With r2SCAN+rVV10, we obtain for C10H8CdN6S2 [Cmce, no. 64] a nearest-neighbour bond length d(C–H) of 1.08 Å, a nearest-neighbour bond length d(C–N) of 1.19 Å, a nearest-neighbour bond length d(C–S) of 1.61 Å and a nearest-neighbour bond length d(Cd–N) of 2.24 Å.
With r2SCAN+rVV10, we obtain for SnBi2Po4 [R-3m, no. 166] a nearest-neighbour bond length d(Bi–Po) of 3.15 Å and a nearest-neighbour bond length d(Sn–Po) of 3.22 Å.